Cl<sub>4</sub>MgZn [C2/m] was studied in DFT (LDA), where its VRH shear modulus G equals 15.33 GPa and its modulus of elasticity (Hill average) equals 39.16 GPa.

Bi2Sb2Te5Se [Cm] was studied in MACE-MPA-0 (machine-learned potential), where its VRH shear modulus G equals 12.54 GPa and its modulus of elasticity (Hill average) equals 31.20 GPa.

HfN<sub>2</sub>Zr [Pmmn] was studied in PET-OMAD-S (machine-learned potential), where its VRH shear modulus G equals 150.1 GPa, its modulus of elasticity (Hill average) equals 371.4 GPa, its Hill-averaged Poisson ratio equals 0.237, its v<sub>L</sub> (polycrystal) equals 6.379 km/s, its shear sound speed (polycrystalline) equals 3.743 km/s and its θ<sub>D</sub> from the mean sound velocity equals 546.6 K.

AlGa<sub>4</sub>In<sub>3</sub>Sb<sub>8</sub> [P3m1] was studied in MACE-MPA-0 (machine-learned potential), where its VRH shear modulus G equals 22.57 GPa, its modulus of elasticity (Hill average) equals 58.17 GPa, its elastic stiffness constant C<sub>11</sub> equals 77.00 GPa, its elastic stiffness constant C<sub>12</sub> equals 35.37 GPa, its elastic stiffness constant C<sub>13</sub> equals 24.89 GPa and its elastic stiffness constant C<sub>33</sub> equals 89.23 GPa.

Within MACE-MPA-0 (machine-learned potential), CsI<sub>2</sub>Rb [R-3m] is found to have a VRH shear modulus G of 5.03 GPa, a modulus of elasticity (Hill average) of 12.98 GPa, an elastic stiffness constant C<sub>11</sub> of 17.06 GPa, an elastic stiffness constant C<sub>12</sub> of 6.61 GPa, an elastic stiffness constant C<sub>13</sub> of 7.82 GPa and an elastic stiffness constant C<sub>33</sub> of 14.32 GPa.

CoFeNiPd [Pmmm] was studied in EAM (force field), where its VRH shear modulus G equals 52.62 GPa, its modulus of elasticity (Hill average) equals 141.8 GPa and its Hill-averaged Poisson ratio equals 0.348.

Within PET-MAD-S 1.6 (machine-learned potential), CaCdSe<sub>8</sub>Y<sub>4</sub> [F-43m] is found to have a VRH shear modulus G of 14.36 GPa, a modulus of elasticity (Hill average) of 39.45 GPa, a highest zone-center phonon frequency of the computed cell of 226.7 cm⁻¹, a mixing enthalpy with respect to Fd-3m Y<sub>2</sub>CaSe<sub>4</sub> and Fd-3m Y<sub>2</sub>CdSe<sub>4</sub> of 3.929 meV per atom, a Hill-averaged Poisson ratio of 0.373 and a v<sub>L</sub> (polycrystal) of 3.959 km/s.

Li<sub>2</sub>NbO<sub>6</sub>Ta [R3] was studied in MACE-MPA-0+D3(BJ) (machine-learned potential), where its VRH shear modulus G equals 76.27 GPa, its modulus of elasticity (Hill average) equals 188.6 GPa, its mixing enthalpy with respect to R3c LiNbO<sub>3</sub> and R3c LiTaO<sub>3</sub> equals -6.309 meV per atom, its Hill-averaged Poisson ratio equals 0.236, its v<sub>L</sub> (polycrystal) equals 6.076 km/s and its shear sound speed (polycrystalline) equals 3.571 km/s.

Within PET-OMat-S (machine-learned potential), Ge5Si2C5 [Pm] is found to have a VRH shear modulus G of 99.55 GPa, a modulus of elasticity (Hill average) of 240.7 GPa, a Hill-averaged Poisson ratio of 0.209, an empirical Vickers hardness estimate of 15.03 GPa, a v<sub>L</sub> (polycrystal) of 7.399 km/s and a shear sound speed (polycrystalline) of 4.488 km/s.

Ga<sub>3</sub>InP<sub>2</sub>Sb<sub>2</sub> [Cm] was studied in DFT-PBEsol, where its VRH shear modulus G equals 35.11 GPa, its modulus of elasticity (Hill average) equals 88.46 GPa, its highest zone-center phonon frequency of the computed cell equals 351.5 cm⁻¹, its Hill-averaged Poisson ratio equals 0.260, its empirical Vickers hardness estimate equals 5.301 GPa and its v<sub>L</sub> (polycrystal) equals 4.585 km/s.

Cd<sub>2</sub>CsF<sub>6</sub>Rb [Fm-3m] was studied in DFT-PBE, where its VRH shear modulus G equals 23.51 GPa, its modulus of elasticity (Hill average) equals 61.63 GPa, its highest zone-center phonon frequency of the computed cell equals 450.6 cm⁻¹, its Hill-averaged Poisson ratio equals 0.311, its v<sub>L</sub> (polycrystal) equals 4.152 km/s and its shear sound speed (polycrystalline) equals 2.175 km/s.

Pb<sub>2</sub>SeSn<sub>2</sub>Te<sub>3</sub> [I4/mmm] was studied in PET-OMat-S (machine-learned potential), where its VRH shear modulus G equals 19.59 GPa, its modulus of elasticity (Hill average) equals 50.61 GPa, its highest zone-center phonon frequency of the computed cell equals 115.8 cm⁻¹, its Hill-averaged Poisson ratio equals 0.292, its v<sub>L</sub> (polycrystal) equals 3.088 km/s and its shear sound speed (polycrystalline) equals 1.674 km/s.